Computed values

## diamond cubic silicon [Fd-3m], substitutional palladium impurity (Pd_Si), charge +1, spin 1/2, about C3v symmetry, nucleus: Si with 4 Si at 2.34 to 2.37 Å, 6.1 Å from the atom with the most spin, mean of 3 alike
r2SCAN on HSE06 geometries results
remark: the isotropic part lacks core polarization
isotropic ²⁹Si hyperfine coupling a: -21.1 MHz
axial ²⁹Si hyperfine coupling b (A∥ = a + 2b): -4.38 MHz